Computed values

When an ultrathin sheet of Bi2Se2Te is calculated with r2SCAN+D4 (remark: doubtful), the ionization potential (IP) is 5.65 eV.

We ran HSEsol on the Cd5S2Se3 (100) surface [Imm2, No. 44] (8.5 Å thick) and found that its ionization potential (IP) is 6.43 eV.

We ran TASK on the LaBS3 (100) surface [P2_1/m, No. 11] (20.1 Å thick) and found that its ionization potential (IP) is 5.75 eV.

We ran HSEsol on a sheet of InAsS3 and found that its ionization potential (IP) is 6.09 eV.